Computed values

RhRuMnZr [F-43m]
functional: r2SCAN
spontaneous magnetization: 0.82 T
spin polarisation at the Fermi level: 70 %

V3ZnO7 [Pnma]
functional: r2SCAN+U
spontaneous magnetization: 0.26 T

Ag3MoCl8 [C222]
functional: r2SCAN+U+rVV10
spontaneous magnetization: 0.069 T
spin polarisation at the Fermi level: 41 %

K2NaVI6 [R-3]
functional: r2SCAN+U+rVV10
spontaneous magnetization: 0.061 T

Al2Co9V [P4/mmm]
functional: r2SCAN
spontaneous magnetization: 0.96 T
spin polarisation at the Fermi level: -40 %

Sc2MgCo9 [R-3m]
functional: r2SCAN
spontaneous magnetization: 0.99 T
spin polarisation at the Fermi level: -60 %

RhFe2Cr [I-4m2]
functional: r2SCAN
spontaneous magnetization: 0.70 T
spin polarisation at the Fermi level: -39 %

W3Ce2O12 [C2/c]
functional: r2SCAN+U
spontaneous magnetization: 0.092 T

Y2CeK3Se6 [C2/m]
functional: r2SCAN+rVV10
spontaneous magnetization: 0.033 T

Fe9Zr2La [R-3m]
functional: r2SCAN
spontaneous magnetization: 1.18 T
spin polarisation at the Fermi level: -43 %

LaBa2TeO6 [I4/m]
functional: r2SCAN
spontaneous magnetization: 0.035 T
spin polarisation at the Fermi level: 18 %

AlZn3Sc2 [P63/mmc]
functional: r2SCAN
spontaneous magnetization: 0.059 T
spin polarisation at the Fermi level: 9 %

Mn6CoRu5 [Immm]
functional: r2SCAN
spontaneous magnetization: 1.46 T
spin polarisation at the Fermi level: 68 %

Am6CdSi2S14 [P3]
functional: r2SCAN
spontaneous magnetization: 0.83 T
spin polarisation at the Fermi level: 100 %

Pu2NpLi3Se6 [C2/m]
functional: r2SCAN
spontaneous magnetization: 0.55 T

IrNi9Cr2 [P-1]
functional: r2SCAN
spontaneous magnetization: 0.42 T
spin polarisation at the Fermi level: -30 %

CoRh [P4/mmm]
functional: r2SCAN
spontaneous magnetization: 1.39 T
spin polarisation at the Fermi level: -54 %

EuMoP2O8 [P-1]
functional: r2SCAN+U
spontaneous magnetization: 0.68 T
spin polarisation at the Fermi level: 100 %

VTiO4 [C2]
functional: r2SCAN+U
spontaneous magnetization: 0.17 T

Th2CeRb3Se6 [C2/m]
functional: r2SCAN+rVV10
spontaneous magnetization: 0.056 T
spin polarisation at the Fermi level: 37 %

In3CuLa2 [Pmm2]
functional: r2SCAN
spontaneous magnetization: 0.026 T
spin polarisation at the Fermi level: -3 %

Ni12CoMn3 [P4/mmm]
functional: r2SCAN
spontaneous magnetization: 1.39 T
spin polarisation at the Fermi level: -57 %

Sc5Co4Sn [P4/mmm]
functional: r2SCAN
spontaneous magnetization: 0.12 T
spin polarisation at the Fermi level: 27 %

PuU4O10 [R-3m]
functional: r2SCAN+U
spontaneous magnetization: 0.69 T
spin polarisation at the Fermi level: 100 %